## C<sub>3</sub>H<sub>5</sub>NTe<sub>2</sub> (space group P-1)
rev-vdW-DF2 results
remark: doubtful
hole mass (harmonic mean over directions): 2.186 m_e

## Cl<sub>2</sub>HY (space group P6<sub>3</sub>/mmc), +1% uniaxial deformation along [1-100]
GLLB-SC results
hole mass (harmonic mean over directions): 3.304 m_e